W (space group Im-3m), in shear on (110) along [001], other stresses relaxed; DFT-r2SCAN; distance between the W-W neighbours that the load stretches most (at 38.5% shear strain) 3.451 Å